decomposition of surface-bound CH2C(CH2)CH2O to surface-bound CH2C(CH)CH2O and hydrogen adatom on Ru(10-15) | rev-vdW-DF2 (remark: this method missed its lab check) | barrier height from the adsorbed reactant to the transition state: 0.64 eV
scission of surface-bound SiH3OH into surface-bound SiH3 and OH on Mo(110) | r2SCAN+rVV10//rev-vdW-DF2 (remark: the same calculation in rev-vdW-DF2 missed its lab check; it probably has a faster way to split) | barrier height from the adsorbed reactant to the transition state: 0.70 eV | apparent activation barrier, referenced to the gas-phase reactant: -2.23 eV
dissociation of adsorbed MoOCl4 into MoOCl3* and Cl* on Si-terminated Mo3Si(110) | r2SCAN+rVV10//rev-vdW-DF2 (remark: the same calculation in rev-vdW-DF2 missed its lab check) | barrier height from the adsorbed reactant to the transition state: 0.06 eV | apparent activation barrier, referenced to the gas-phase reactant: -3.62 eV
the reaction Al(Me-amd)Cl* → AlCl* + Me-amd* on Al/Ir-terminated IrAl(110), Me-amd: N,N'-dimethylacetamidinate | r2SCAN+rVV10//rev-vdW-DF2 (remark: the same calculation in rev-vdW-DF2 missed its lab check) | barrier height from the adsorbed reactant to the transition state: 0.33 eV